First-principles data

GaBe2PTe2 (P3m1) by r2SCAN meta-GGA => volumetric mass density 4.75 g/cm^3, E_hull (compound itself excluded from the hull) 13 meV/atom, cohesive energy (E_coh) 3.53 eV/atom
SrBa2BN3 (P4mm) by r2SCAN+rVV10 => volumetric mass density 4.98 g/cm^3, E_hull (compound itself excluded from the hull) 33 meV/atom, cohesive energy (E_coh) 4.93 eV/atom
TlGa(SeO4)2 (P321) by r2SCAN meta-GGA => volumetric mass density 5.00 g/cm^3, E_hull (compound itself excluded from the hull) 58 meV/atom, cohesive energy (E_coh) 3.70 eV/atom
In3Cd5Rb2O10 (Pm) by r2SCAN meta-GGA => volumetric mass density 7.22 g/cm^3, E_hull (compound itself excluded from the hull) 47 meV/atom, cohesive energy (E_coh) 3.57 eV/atom, total density of states (TDOS) at EF 0.05 per eV per atom
ScRe2 (Fd-3m) by r2SCAN meta-GGA => volumetric mass density 13.45 g/cm^3, E_hull (compound itself excluded from the hull) 33 meV/atom, cohesive energy (E_coh) 6.72 eV/atom, total density of states (TDOS) at EF 0.62 per eV per atom
MoVPb2O6 (P21/c) by r2SCAN+U => volumetric mass density 8.78 g/cm^3, E_hull (compound itself excluded from the hull) 59 meV/atom
Sr4Ba6O (P-4) by r2SCAN meta-GGA => volumetric mass density 3.12 g/cm^3, cohesive energy (E_coh) 2.51 eV/atom, total density of states (TDOS) at EF 1.06 per eV per atom
W15V3P2 (I-4m2), spin-restricted by r2SCAN meta-GGA => volumetric mass density 16.12 g/cm^3, cohesive energy (E_coh) 7.19 eV/atom, total density of states (TDOS) at EF 0.45 per eV per atom
SnPdPr (Pnma) by r2SCAN meta-GGA => volumetric mass density 8.47 g/cm^3, E_hull (compound itself excluded from the hull) -43 meV/atom, total density of states (TDOS) at EF 0.65 per eV per atom
TaTi3P4 (R3m) by r2SCAN meta-GGA => volumetric mass density 5.95 g/cm^3, E_hull (compound itself excluded from the hull) 35 meV/atom, cohesive energy (E_coh) 5.65 eV/atom, total density of states (TDOS) at EF 0.65 per eV per atom
CdNa2S2 (Iba2) by r2SCAN meta-GGA => volumetric mass density 3.08 g/cm^3, E_hull (compound itself excluded from the hull) 36 meV/atom, cohesive energy (E_coh) 2.91 eV/atom
Sb4Si3S12 (P23) by r2SCAN meta-GGA => volumetric mass density 2.19 g/cm^3, E_hull (compound itself excluded from the hull) 562 meV/atom, cohesive energy (E_coh) 3.10 eV/atom